| Formula | Case | Functional | Remark | Result |
|---|---|---|---|---|
| aqueous-phase reaction of H2O with SiH(SiH3)(OH)-SiH3 (Si cluster model) that breaks the Si-Si bond | model with 3 extra explicit waters, reacting associatively in pure water | ωB97M-V/C-PCM//B3LYP-D4 | this method missed its lab check; the change with temperature is unreliable | log10(k_Eyring/s⁻¹) per bond at 80 °C in pure water -4.9; log10(k_Eyring/s⁻¹) per bond at 160 °C in pure water -3.1 |
| aqueous-phase scission of the silicon–oxygen bond in SiF3-OSiF3 (a molecular model for SiO2) by the OH⁻ ion | 3 extra explicit H2O, [etchant] = 1 M, associative pathway | r²SCAN-D4/SMD//B3LYP-D4 | this method missed its lab check; the change with temperature is unreliable | lg(k/s⁻¹) per bond from Eyring theory at 80 °C and c(etchant) = 1 mol/L 5.7 |
| Si-N bond scission by aqueous H2SO4 in Si(OH)3-NH2 (a model cluster for Si3N4) | reactants plus 3 explicit H2O, preformed etchant complex conc. 1 M, associative mechanism | r²SCAN-D4/SMD//B3LYP-D4 | this method missed its lab check; the change with temperature is unreliable; ωB97M-V's Si-N barriers are far below those from measured etch rates | lg(k/s⁻¹) per bond from Eyring theory at 80 °C and c(preassociated etchant) = 1 mol/L 8.7; lg(k/s⁻¹) per bond from Eyring theory at 160 °C and c(preassociated etchant) = 1 mol/L 9.9 |
| the aqueous cleavage of the Si-N bond of Si(NH2)2F-NHSiH3 (a cluster model of silicon nitride) by water (helped by acetic acid) | 3 further explicit waters, etchant at 1 mol/L, associative path | r²SCAN-D4/SMD//B3LYP-D4 | this method missed its lab check; the change with temperature is unreliable; probably overstates the barrier, as another protonated group would leave first; ωB97M-V's Si-N barriers are far below those from measured etch rates | lg(k/s⁻¹) per bond from Eyring theory at 80 °C and c(etchant) = 1 mol/L 7.4 |
| the aqueous cleavage of the Si-H bond of Si(SiH3)3-H (a cluster model of silicon) by acid hydrolysis with H3O⁺ | 3 further explicit waters, etchant at 1 mol/L, direct path with no adduct | ωB97M-V/C-PCM//B3LYP-D4 | this method missed its lab check; the change with temperature is unreliable; probably too high, as the hydronium must stay beside the bond | lg(k/s⁻¹) per bond from Eyring theory at 80 °C and c(etchant) = 1 mol/L -9.4; lg(k/s⁻¹) per bond from Eyring theory at 160 °C and c(etchant) = 1 mol/L -6.8 |
| Ge–N bond scission by HF(aq) in the Ge(OH)3-NH2 cluster model of an oxidized Ge nitride surface | 3 extra explicit H2O, [etchant] = 1 M, associative pathway | PBE0-D3(BJ)/SMD//B3LYP-D4 | this method missed its lab check; the change with temperature is unreliable; a structure keeps a stray imaginary mode | lg(k/s⁻¹) per bond from Eyring theory at 80 °C and c(etchant) = 1 mol/L 7.7 |
| the aqueous cleavage of the Ge-Si bond of Ge(SiH3)(OH)2-SiH3 (a cluster model of SiGe) by F⁻ with NH4⁺ | 3 further explicit waters, etchant at 1 mol/L, its parts already together, associative path | LC-ωPBE-D3(BJ)/SMD//B3LYP-D4 | this method missed its lab check; the change with temperature is unreliable; ωB97M-V's barriers for Ge and SiGe are far above those from measured etch rates | lg(k/s⁻¹) per bond from Eyring theory at 80 °C and c(preassociated etchant) = 1 mol/L -10.3 |
| neutral hydrolysis of the Si–H bond of SiGeSn in aqueous media (cluster model: Si(SiH3)(SnH3)(OH)–H) | direct mechanism in pure water, no adduct, 3 extra explicit H2O | r²SCAN-D4/SMD//B3LYP-D4 | this method missed its lab check; the change with temperature is unreliable | log10(k_Eyring/s⁻¹) per bond at 80 °C in pure water -1.7; log10(k_Eyring/s⁻¹) per bond at 160 °C in pure water -0.7 |
| aqueous-phase scission of the germanium–silicon bond in Ge(SiH3)(OH)2-SiH3 (a molecular model for SiGe) by the H2F3⁻ ion | 1 M etchant, +3 explicit H2O, direct reaction, no adduct formed | r²SCAN-D4/SMD//B3LYP-D4 | this method missed its lab check; the change with temperature is unreliable; ωB97M-V's barriers for Ge and SiGe are far above those from measured etch rates | lg(k/s⁻¹) per bond from Eyring theory at 80 °C and c(etchant) = 1 mol/L -7.6 |
| Si-N bond breaking by aqueous N(CH3)4⁺/OH⁻ etchant in the Si nitride model cluster Si(NHSiH3)3-NH2 | reactants plus 3 explicit H2O, preformed etchant complex conc. 1 M, associative mechanism | PBE0-D3(BJ)/SMD//B3LYP-D4 | this method missed its lab check; the change with temperature is unreliable; ωB97M-V's Si-N barriers are far below those from measured etch rates | lg(k/s⁻¹) per bond from Eyring theory at 80 °C and c(preassociated etchant) = 1 mol/L 3.6 |
| aqueous-phase silicon–germanium bond oxidation of Si(OSiH3)2(GeH3)-GeH3 (a model cluster for SiGe covered by its native oxide) with H2O2 as the oxidant | stepwise oxidative pathway, 1 M etchant, 3 added explicit waters | PBE0-D3(BJ)/SMD//B3LYP-D4 | this method missed its lab check; the change with temperature is unreliable; ωB97M-V's barriers for Ge and SiGe are far above those from measured etch rates | lg(k/s⁻¹) per bond from Eyring theory at 80 °C and c(etchant) = 1 mol/L -2.1 |
| acid-mediated (H3O⁺) hydrolytic scission of the Si–O bond in aqueous Si(OH)3-OAl(OH)2(H2O) (a molecular model of aluminum silicate) | 3 extra explicit H2O, [etchant] = 1 M, associative pathway | LC-ωPBE-D3(BJ)/SMD//B3LYP-D4 | this method missed its lab check; the change with temperature is unreliable; the metal has fewer neighbors than in many solids, so may react far more easily than its film; the metal may hold too few waters; forms with a further bridge, which can be much lower, were left out | lg(k/s⁻¹) per bond from Eyring theory at 80 °C and c(etchant) = 1 mol/L 1.6; lg(k/s⁻¹) per bond from Eyring theory at 160 °C and c(etchant) = 1 mol/L 1.7 |
| oxidation of the Si–H bond in the silicon cluster model Si(SiH3)2(OH)–H by HO2⁻ in aqueous solution | stepwise oxidative pathway, 1 M etchant, 3 added explicit waters | DLPNO-CCSD(T)/CBS//B3LYP-D4 plus ωB97M-V/SMD solvation | this method missed its lab check; the change with temperature is unreliable | lg(k/s⁻¹) per bond from Eyring theory at 80 °C and c(etchant) = 1 mol/L 5.0 |
| hydrolysis of the Ge–H bond in the germanium cluster model GeH(GeH3)F–H in aqueous solution | model with 3 extra explicit waters, reacting associatively in pure water | LC-ωPBE-D3(BJ)/SMD//B3LYP-D4 | this method missed its lab check; the change with temperature is unreliable; ωB97M-V's barriers for Ge and SiGe are far above those from measured etch rates | log10(k_Eyring/s⁻¹) per bond at 80 °C in pure water -9.3; log10(k_Eyring/s⁻¹) per bond at 160 °C in pure water -6.8 |
| the aqueous cleavage of the Si-Si bond of Si(OH)-Si under the dimer of a nine-atom cage cut from Si(100) and capped with H (a cluster model of silicon) by OH⁻ | 3 further explicit waters, etchant at 1 mol/L, associative path | r²SCAN-D4/SMD//B3LYP-D4 | this method missed its lab check; the change with temperature is unreliable | lg(k/s⁻¹) per bond from Eyring theory at 80 °C and c(etchant) = 1 mol/L 4.2 |
| the aqueous cleavage of the Si-N bond of Si(NH2)2F-NHSiH3 (a cluster model of silicon nitride) by H2O2 (keeping its O-O bond) | 3 further explicit waters, etchant at 1 mol/L, associative path | r²SCAN-D4/SMD//B3LYP-D4 | this method missed its lab check; the change with temperature is unreliable; probably overstates the barrier, as another protonated group would leave first; ωB97M-V's Si-N barriers are far below those from measured etch rates | lg(k/s⁻¹) per bond from Eyring theory at 80 °C and c(etchant) = 1 mol/L 6.1 |